DFT results

* MgCd2Zn3Se6 in Cm, Ga_Cd defect (site 2 of 2), 1/6 substitution: DFT (PBEsol) calculated largest spacing between adjacent energy levels near the Fermi level 0.820 eV, calculated E_LUMO − E_HOMO 0.000 eV
* RbK3Au2P2 in Pm, Cs_K defect (site 2 of 3), 1/12 substitution: DD-r2SCANH calculated largest spacing between adjacent energy levels near the Fermi level 1.935 eV, calculated E_LUMO − E_HOMO 1.935 eV
* InS (indium monosulfide) in Pnnm: PBEsol0 calculated largest spacing between adjacent energy levels near the Fermi level 2.666 eV, calculated E_LUMO − E_HOMO 2.666 eV [measured: band gap = 2.07 eV (β, orthorhombic, indirect)]
* Ge3P4 in P-43m, B_Ge defect, 1/24 substitution: r2SCAN+SOC calculated largest spacing between adjacent energy levels near the Fermi level 0.250 eV, calculated E_LUMO − E_HOMO 0.000 eV